Simulation summary

- KMg2Cd2As3 [R-3m], (11-20) surface, 11.0 Å film: SOGGA ionization potential (IP) 4.31 eV
- trigonal PtNi$_2$Cu$_3$ [P3m1, no. 156]: MACE-MPA-0 (machine-learned potential) lowest zone-center optical phonon frequency (negative if imaginary) 49.65 1/cm
- trigonal ordered Hf$_{0.25}$Ti$_{0.75}$Zn$_2$ [P3m1, no. 156]: r2SCAN meta-GGA density of states within about 0.4 eV of the Fermi energy 0.435 states/eV per atom, spin polarization near E$_F$ -5.96 %, largest atomic spin magnetic moment 1.427 μB
- BaCa2Au2 [I4/mmm], (100) surface, 9.6 Å film: DFT (PBEsol) (remark: doubtful) density of states within about 0.2 eV of the Fermi energy 0.712 states/eV per atom
- tetragonal Sc$_5$ZrIn$_4$(110) slab [P4/mmm, no. 123], 9.3 Å film: r2SCAN meta-GGA work function φ 3.71 eV
- orthorhombic RuRh$_3$Al$_4$ [Pmmm, no. 47], neutral Ru-on-Rh antisite defect (site 1 of 2), 32-atom cell, from the pure elements: rev-vdW-DF2 (remark: doubtful: it includes the strain energy of another functional's geometry) energy of formation 0.47 eV
- tetragonal Ta$_2$Co [I4/mcm, no. 140], Ta-site Ga, 1 in 16: r2SCAN meta-GGA unit-cell parameter a 6.063 angstrom, c-axis lattice parameter 4.959 angstrom, mean distance between the dopant and its 15 nearest neighbours 2.963 angstrom, volume change per atom -0.676 %
- tetragonal Mg$_3$BN$_3$ [P4/mmm, no. 123], neutral B interstitial, 56-atom cell, from the pure elements: MACE-MPA-0 (machine-learned potential) energy of formation 0.89 eV